Calculated properties

Formula; System; Functional; Remark; Result
reaction Mo(N(CH3)2)4* → Mo(N(CH3)2)3* + N(CH3)2* on Mo(110) precovered with 9.1 NH per nm²; slab cell with a surface area of 1.75 nm²; harmonic transition-state theory on r²SCAN+rVV10//rev-vdW-DF2; "the same calculation in rev-vdW-DF2 missed its lab check on clean surfaces' barriers; the layer rearranges into a higher form than its reference, and a lower one may exist; the barrier may be too high, as the path starts above the reactants' lowest state; may be too fast, as any rise to the separated fragments isn't counted"; "log10 kf(200 °C) in s⁻¹ 5.7; log10 kf(300 °C) in s⁻¹ 6.9; log10 kf(400 °C) in s⁻¹ 7.7"
amorphous indium gallium zinc oxide with an atomic ratio of In:Ga:Zn = 1:1:4; "Zn atom (bonded to 4 O; 3.31 Å from the defect) at an O vacancy holding two H (charge 0; as two H on metals; the missing O was bonded to 1 Ga and 2 Zn; nearest metals Zn at 1.8 Å, Zn at 1.9 Å, Ga at 2.4 Å, Zn at 3.3 Å and Ga at 3.3 Å)"; HSE06 on r²SCAN geometries; "such values missed their lab check; a learned potential made the glass"; nuclear quadrupole coupling constant C_Q of ⁶⁷Zn 16.8 MHz
amorphous InGaZnO4 quenched at 3 K/ps; "O atom (of a hydroxyl; neighbours Zn at 1.99 Å (which has 4 O), In at 2.32 Å (6 O); H at 0.962 Å; 0.96 Å from the defect) at interstitial H (charge -1; as a hydroxyl; nearest metals Zn at 2.5 Å, Ga at 2.7 Å, Ga at 2.8 Å, Zn at 2.8 Å and In at 2.9 Å)"; r2SCAN; "not checked against measurements; a learned potential made the glass; metals trap two of the electrons, and in HSE06 such forms are almost never as stable as charge +1; without the cell's charged background, about 0.2 eV higher per unit of positive charge; with the core hole its sign may differ"; "O 1s binding energy shift without final-state effects, relative to the O average in the defect-free film -0.32 eV; O 1s binding energy shift in the initial-state approximation, relative to the same atom without the defect 0.15 eV"
the gas-phase dissociative ionization e⁻ + nPrOH → CH3CH2CHOH + H⁺ + 2 e⁻; parent molecule: 1-propanol; B2GP-PLYP-D3(BJ)//ωB97X-D3(BJ); this method's mean absolute error is over its lab check's limit; 0 K thermochemical limit for the reaction 17.51 eV